Q: What does r²SCAN give for a (10-10) slab of Ba₂PdSn₆ in P-3m1 (17.8 Å film)?
A: The surface energy γ is 0.37 J/m^2.

Q: What does r²SCAN give for the point defect Se_As (site 2 of 3) in Al₇As₃Sb₄ in R3m (1 in 12)?
A: The lattice constant a is 4.233 angstrom, the c lattice constant is 72.05 angstrom, the average distance from the impurity site to the 4 nearest atoms is 2.621 angstrom and the volumetric strain based on volume per atom is 0.192 %.

Task: estimate the HSE12s result for a (10-10) slab of HfAgZn in P-62m (20.1 Å film).
Answer: average DOS within approximately ±0.2 eV of the Fermi level 0.599 states/eV per atom

Task: estimate the r²SCAN+rVV10 result for the neutral point defect Ni_Si in BeNi₂Si in P4/mmm (32-atom cell).
Answer: average DOS within approximately ±0.4 eV of the Fermi level 0.473 states/eV per atom

Q: What does GGA-PBEsol give for BaMgAl₂ in C2/m?
A: The average DOS within approximately ±0.4 eV of the Fermi level is 0.714 states/eV per atom, the G_VRH is 18.97 GPa, the VRH Young's modulus is 48.32 GPa, the Poisson's ratio from the Hill-averaged bulk and shear moduli is 0.274, the speed of sound (longitudinal, polycrystalline) is 4.420 km s⁻¹ and the S-wave velocity of the polycrystalline material is 2.467 km s⁻¹.

Q: What does r²SCAN give for a (1 1 0) slab of Sc₄ZrRh₅ in P4/mmm (6.8 Å film)?
A: The average DOS within approximately ±0.2 eV of the Fermi level is 0.558 states/eV per atom.

Task: estimate the GGA-PBEsol result for a (1 0 0) slab of IrPd₂Zn₅ in I4/mmm (5.8 Å film) (remark: doubtful).
Answer: average DOS within approximately ±0.2 eV of the Fermi level 0.346 states/eV per atom

Q: What does BEEF-vdW give for a (0 1 0) slab of La₂Fe₂Al₂C in C2/m (6.3 Å film)?
A: The WF is 3.84 eV.

Task: estimate the AM05 result for a neutral Ge vacancy (site 2 of 5) in Ti5Pt4NiGe5 in Cm (45-atom cell, from the pure elements) (remark: doubtful: it includes the strain energy of another functional's geometry).
Answer: formation energy 4.32 eV

Q: What does r²SCAN give for Li₄AlGa₃Se₈ in I-4m2?
A: The electron effective mass is 0.20 mₑ.

Q: What does r²SCAN give for Mg₂CdHgSe₄ in I-4?
A: The mass per unit volume is 5.086 g/cc, the mean nearest-neighbor separation is 2.593 angstrom, the lattice constant a is 6.038 angstrom, the c lattice constant is 12.13 angstrom and the mean bond length at the Se site for 4-fold coordination is 2.620 angstrom.

Q: What does MS0 give for SrCa₄Ag₂ in P2₁/m (remark: doubtful: it includes the strain energy of another functional's geometry)?
A: The E_f is -0.19 eV per atom.